{"compound": "Sr2ScTaO6", "space_group": "P4/mmm", "method": "DFT-PBEsol", "remark": "doubtful", "electron effective mass [electron masses]": 0.43}
{"compound": "monoclinic SnGeSi4N8", "space_group": "Pm", "system": "+0.5% [100] uniaxial strain", "method": "DFT-r2SCAN", "electron effective mass [electron masses]": 0.44}